r2SCAN meta-GGA run on ZnS (F-43m), in tension along [111], other stresses relaxed finished: true stress at 1% elongation = 1.26 GPa, true stress at 2.5% elongation = 3.10 GPa, true stress at 5% elongation = 6.05 GPa, true stress at 7.5% elongation = 8.81 GPa, true stress at 10% elongation = 11.2 GPa, true stress at 12.5% elongation = 12.7 GPa
LC-ωPBE-D3(BJ)/SMD//B3LYP-D4 run on aqueous cleavage of the Ti-N bond of Ti(OOH)(OH)2-NHTi(OH)3 (a cluster model of titanium nitride in peroxide) by H3PO4, 3 added explicit waters, c(etchant) = 1 mol/L, via initial addition of the new group to the metal (remark: this method missed its lab check; includes the metal's uptake of water; the metal may hold too few waters; forms with a further bridge, which can be much lower, were left out) finished: relative Gibbs energy of the pre-reactive complex (25 °C, separated reactants as zero) = -43.3 kJ mol⁻¹, Gibbs free energy of the first transition state (Ti-O bond formation) relative to the separated reactants at 25 °C = -16.8 kJ mol⁻¹, free energy at 25 °C of the intermediate with the bond unbroken and a new non-aqua ligand on the metal centre, relative to the isolated reactants = -51.8 kJ mol⁻¹, ΔG(TS2, Ti–N cleavage + H transfer) vs. separated reactants at 25 °C = -12.7 kJ mol⁻¹, Gibbs energy ΔG of the post-reactive complex relative to the reactants at infinite separation (25 °C) = -128.1 kJ mol⁻¹
rev-vdW-DF2 run on bare Co(0001), ordered monolayer of the phosphonic acid C11H26NO3P (R-PO(OH)2 → RPO3H* + ½ H2, R = 11-aminoundecyl) (remark: this kind of calculation missed its lab check) finished: most favourable monolayer density in terms of energy per molecule (of 3.17, 3.81 and 4.76) = 4.76 molecules/nm²
LAK on r2SCAN geometries run on amorphous mixed oxide of indium, gallium and zinc in the atomic proportions 2:1:2, O atom (bonded to 2 In and 2 Zn; 2.67 Å from the defect) at an O vacancy (charge 0; the missing O was bonded to 2 In, 1 Ga and 1 Zn; nearest metals Zn at 1.5 Å, Ga at 1.6 Å, In at 2.7 Å, In at 2.7 Å and Zn at 3.2 Å) (remark: such values missed their lab check; a learned potential made the glass; the sign means little, as η is near 1) finished: ¹⁷O NMR quadrupolar coupling parameter C_Q = -1.46 MHz
r2SCAN+rVV10 run on 16-formula-unit anatase TiO2 cell containing 1 substitutional In_Ti and 1 interstitial H_i, minimum-energy configuration among those examined, at zero applied stress (remark: this method missed its lab check; the rutile cell can't hold a distortion that may lower it; these methods wrongly put other TiO2 phases below rutile) finished: energy relative to rutile = 22.0 meV per formula unit
HISS run on O interstitial defect in the vicinity of the orthorhombic Hf0.5Zr0.5O2(100)/a-SiO2 interface, 0.2 Å into the orthorhombic Hf0.5Zr0.5O2 from interface 1, bonded to 1 Hf + 2 Zr at charge +1, bonded to 1 Hf + 2 Zr at charge -2, Fermi level at the VBM of orthorhombic Hf0.5Zr0.5O2, against O2 molecules (remark: one site in one model; the defect moves or rebonds away from this site; not checked against measurements) finished: ΔEf, charge state +1 = -1.38 eV, ΔEf, charge state 0 = 1.03 eV, ΔEf, charge state -1 = 4.40 eV, ΔEf, charge state -2 = 6.16 eV
HSE06 ΔSCF on r2SCAN+rVV10 geometries run on hydroxylated monoclinic HfO2(-111), with 2.3 terminal OH and 2.3 bridging OH per nm², C atom (in C4H10Ga; bonded to 3 H and C; 1.4 Å above the adsorbate-free surface's top heavy atom) of the adsorbed product of the step O-H* + GaEt3 → O-GaEt2* + C2H6, coverage 0.76 per nm² (remark: its lab check passed, but had no case like this; the product may have lower forms) finished: C 1s binding energy (referenced to the vacuum level of the adsorbate-free surface, calibrated to one measured line) = 289.79 eV
harmonic transition-state theory on r2SCAN+rVV10//rev-vdW-DF2 run on elementary step cyclo[CH(SiCl3)CHCHCHCH]_ads → Cp_ads + SiCl3_ads at the silicon/titanium-terminated Ti5Si3(0001) surface (remark: the same calculation in rev-vdW-DF2 missed its lab check on barriers; run without spin, with rev-vdW-DF2's change with spin added; the program warned about an electronic state; only an estimate, as no saddle converged; further bonds break past the saddle) finished: log10 of the forward rate coefficient in s⁻¹ at 200 °C = 7.1, log10 of the forward rate coefficient in s⁻¹ at 300 °C = 8.2, log10 of the forward rate coefficient in s⁻¹ at 400 °C = 9.1, log10 kb (s⁻¹ per site, unit coverages) at 300 °C = -14.0, log10 of the reactive sticking probability at 300 °C = 0.0